First-principles data

## SrZrP2 (space group R-3m, No. 166), temperature: 300, mass of: Zr, mass: 178.5
Boltzmann equation in r2SCAN, with Zr's mass set to 178.5 results
mean relative phonon linewidth at 300 K (BTE, r2SCAN, one element's mass changed): 1.12 %
share of κ_lat due to interband phonon tunnelling at 300 K (r2SCAN, Boltzmann equation, mass substitution on one element): 1.11 %
4-phonon to total scattering rate ratio τ_4ph⁻¹/τ_tot⁻¹ for heat-carrying modes with one element's mass rescaled (phonon BTE, r2SCAN, 300 K): 7.1 %
Λ50 at 300 K (phonon BTE, r2SCAN, mass of one element changed): 22.7 nm

## Sr2PdHg (space group Fm-3m, No. 225)
r2SCAN+rVV10 results
mean atomic volume: 27.6 Å³ per atom

## RbHf2Se6 (space group Immm, No. 71)
r2SCAN+rVV10 results
computed energy gap: 0.00 eV

## LiLa(CN2)2 (space group P21/m, No. 11)
r2SCAN results
shear elastic modulus: 28 GPa
Young's modulus E: 75 GPa

## LaCo2Ga9 (space group P6/mmm, No. 191)
r2SCAN results
mean atomic volume: 16.8 Å³ per atom

## Mg3SnO(111) surface (space group Pm-3m, No. 221)
r2SCAN results
work function φ: 4.08 eV

## MgHgSe2 (space group Pmn21, No. 31), temperature: 600, bands: hse06, carriers: electrons, doping: 19
phonons at Γ and the response to a field (r2SCAN+rVV10) results
static permittivity entered in the AMSET transport calculation: 12.6
effective POP energy: 17 meV

## Ba3SiO5 (space group I4/mcm)
r2SCAN results
r2SCAN electronic dielectric constant: 3.55

## thiospinel CuZr2S4
r2SCAN+rVV10 results
transport spin polarization (negative if minority spins dominate): 0.00 %
square root of the Fermi-surface average of v_F²: 4.69 10⁵ m/s
minimum plasma frequency over all directions: 3.29 eV
resistivity–mean free path product: 21.7 10⁻¹⁶ Ω m²
resistivity–mean free path product along the most favorable axis: 21.7 10⁻¹⁶ Ω m²
resistivity × electron MFP, worst axis: 21.7 10⁻¹⁶ Ω m²

## wurtzite magnesium selenide (space group P63mc, No. 186)
derived from AMSET without the carriers' screening of phonons (r2SCAN's bands fitted to HSE06's, with spin-orbit coupling), and from the phonons' Boltzmann equation (r2SCAN) results
n-type zT_max at 900 K with κ_lat extrapolated from 300 K: 0.051

## Ba3Fe3SbSi2O14 (space group P321)
r2SCAN+U, with HSE06's ε∞ results
highest Γ-point phonon frequency including LO–TO splitting: 1011 cm^-1

## Ba3OTe2 (space group P4/nmm, No. 129)
r2SCAN results
B0: 36 GPa

## Sc3TlB (space group Pm-3m, No. 221)
Ziman's formula (on r2SCAN's electron-phonon coupling, with PBEsol's spin-orbit correction) results
relative increase in electron-phonon resistivity with temperature at 300 K in r²SCAN (spin-orbit correction included, if any): 0.395 % per K

## LuMgPb (space group I4/mmm, No. 139)
r2SCAN results
shear elastic modulus: 38 GPa
Young's modulus E: 94 GPa

## Tb5AsSe5(010) surface (space group C2/m, No. 12)
r2SCAN results
surface energy γ: 0.55 J/m^2

## CdSeO3 (cadmium selenite) (space group Pnma, No. 62)
r2SCAN+rVV10 results
E_f: -1.17 eV/atom
lab value: CdSeO3 (phase not stated): formation enthalpy -139.1 kcal/mol (298 K)

## ZnAl2GeN4 (space group Pmn21, No. 31), bands: hse06, direction: fastest, kelvin: 300, field: 100, length: 50
ensemble Monte Carlo (on r2SCAN's valleys corrected by HSE06) results
maximum electron drift velocity: 2.75 10⁷ cm/s
field required for 90% of maximum electron velocity: 210 kV/cm
electron peak-velocity field: 300 kV/cm
percentage fall in electron velocity from its maximum on doubling the field: 32 %
electron drift velocity at 100 kV/cm: 1.94 10⁷ cm/s
average energy per electron in an electric field of 100 kV/cm: 0.083 eV

## Ca5Sn3H (space group I4/mcm, No. 140)
r2SCAN results
square root of the Fermi-surface average of v_F²: 2.00 10⁵ m/s
plasma frequency along the a axis: 1.29 eV
ωp (E ∥ b): 1.29 eV
ħω_p,c: 2.06 eV

## LiScO2 (lithium scandate) (space group R-3m, No. 166)
r2SCAN results
r2SCAN electronic dielectric constant: 3.84

## MgSc2S3 (space group P-3m1)
anisotropic Eliashberg theory in PBEsol results
anisotropic Eliashberg Tc: 1.4 K

## Sc4CoRu3 (space group I4/mmm, No. 139)
r2SCAN results
B0: 131 GPa

## Ta2Pd(115) surface (space group Fmmm, No. 69)
r2SCAN results
surface energy γ: 2.48 J/m^2

## BeP2 (beryllium diphosphide) (space group C2/c, No. 15)
r2SCAN+rVV10 results
crystallographic density Dx: 2.50 g/cm³
E_compound − E_competing phases: -214 meV per atom
crystal binding energy relative to isolated atoms: 4.07 eV/atom
lab value: BeP2 (phase not stated): density 2.49 g/cm³

## Ca2Si3O8 (space group C2/m, No. 12)
BSE on r2SCAN results
oxygen K-edge XANES linear dichroic signal: 1.61 Mb
BSE core-exciton binding energy of the first O K-edge peak: -1.9 eV

## Ba3GeO5 (space group I4/mcm)
r2SCAN0 results
ε_inf: 3.39
lowest optical phonon frequency at Γ: -10 cm^-1
highest Γ-point phonon frequency including LO–TO splitting: 810 cm^-1

## SnTe2 (space group P-3m1)
r2SCAN+rVV10 results
E_f: -0.14 eV/atom

## Ba2Mn2Bi2O(10-11) surface (space group P63/mmc, No. 194)
r2SCAN results
surface energy γ: 0.70 J/m^2

## Ba5SnI5(001) surface (space group C2/m, No. 12)
r2SCAN results
surface energy γ: 0.19 J/m^2

## Ta4AlC3 MAX phase
r2SCAN results
E_f: -0.66 eV/atom

## CaIn2O4 (calcium indate) (space group Fd-3m, No. 227)
r2SCAN+U results
mean atomic volume: 14.3 Å³ per atom

## Na3AgO2 (space group Ibam, No. 72)
HSE06 results
computed energy gap: 2.30 eV

## Mn2Fe3Al4(11-20) surface (space group P-3m1, No. 164)
r2SCAN results
work function φ: 4.62 eV